When Al₃Ni₃MoTi (R3m) is calculated with PET-OMat-S (machine-learned potential), the formation energy is -0.34 eV/atom.
When Ti₂TaHfSi₄ (Pmmm) is calculated with PET-OMAD-S (machine-learned potential), the formation energy is -0.50 eV/atom.
When Ag₂FI (R3̄m) is calculated with PET-MAD-S 1.6 (machine-learned potential) (remark: doubtful: it relaxed to a cell whose proportions differ from the given one's by over 8%), the formation energy is -0.76 eV/atom.
When ordered MoS₀.₇₅Se₁.₂₅ (P3m1) (P3m1 atomic arrangement with 25% mixed pairs) is calculated with DFT (LDA) (remark: doubtful: it includes the strain energy of another functional's geometry), the formation energy is -0.85 eV/atom.
We ran DFT-PBEsol on MnInF₄ (P4̄3m) and found that its formation energy is -1.94 eV/atom.
When ordered Li₃SCl₀.₅I₀.₅ (P4/mmm) is calculated with PBE+D3(BJ), the formation energy is -1.51 eV/atom.
We ran DFT-PBE on a freestanding sheet of ordered CdSe₀.₅Te₀.₅ (remark: doubtful: it includes the strain energy of another functional's geometry) and found that its formation energy is -0.29 eV/atom.
When SnPb₄S₃Te₂ (I4mm) is calculated with DFT (LDA), the formation energy is -0.43 eV/atom.
When Sn₂Cu₃Ag₃ (R3m) is calculated with revPBE (remark: doubtful: it includes the strain energy of another functional's geometry), the formation energy is 0.15 eV/atom.
When CuBiSrS₃ (Cmcm) is calculated with SevenNet-l3i5 (machine-learned potential), the formation energy is -0.91 eV/atom.
When cubic NbSrO₃ is calculated with DFT-PBEsol, the formation energy is -2.87 eV/atom.
We ran DFT-PBEsol on HfMoCN (P3m1) and found that its formation energy is -0.75 eV/atom.
When VTaS₅ (Pm) is calculated with DFT-r2SCAN (remark: doubtful: it includes the strain energy of another functional's geometry), the formation energy is -0.64 eV/atom.
We ran PET-OMat-S+D3(BJ) (machine-learned potential) on ordered ZnTe₀.₂₅Se₀.₅S₀.₂₅ (P4̄2m) and found that its formation energy is -0.61 eV/atom.
When ordered CdSe₀.₂₅Te₀.₇₅ (R3m) is calculated with DFT-PBE, the formation energy is -0.59 eV/atom.
When Sn₂PbCaO₆ (P4/mmm) is calculated with vdW-DF-C09 (remark: doubtful: it includes the strain energy of another functional's geometry), the formation energy is -1.85 eV/atom.
We ran DFT-PBEsol on ordered In₀.₇₅Ga₀.₂₅Te (I4̄2m) and found that its formation energy is -0.29 eV/atom.
We ran DFT-PBEsol on AlIn₂P₃ (P3m1) and found that its formation energy is -0.30 eV/atom.
When Al3B3N4P2 (Amm2) is calculated with PET-OMat-S+D3(BJ) (machine-learned potential), the formation energy is -0.51 eV/atom.
When HfZn₂SiO₆ (R3) is calculated with DFT-PBE, the formation energy is -2.30 eV/atom.
When WNbTaC₃ (P3m1) is calculated with DFT-PBE, the formation energy is -0.37 eV/atom.
We ran DFT-r2SCAN on Mo2Co3Ni3 (Pmmm) (remark: doubtful: it includes the strain energy of another functional's geometry) and found that its formation energy is 0.15 eV/atom.
When Al₆GaNAs₆ (Cm) is calculated with AM05, the formation energy is -0.43 eV/atom.
When RuZrB (P6̄2m) is calculated with DFT-r2SCAN (remark: doubtful: it includes the strain energy of another functional's geometry), the formation energy is -0.76 eV/atom.